r²SCAN with HSE06 band edges run on LuBi(BO3)2 (R-3, no. 148), B vacancy defect (Vac_{B}) finished: ZPL (e⁻ capture at q = -1) = 3.26 eV, Franck–Condon shift for electron capture at charge -1 = 3.27 eV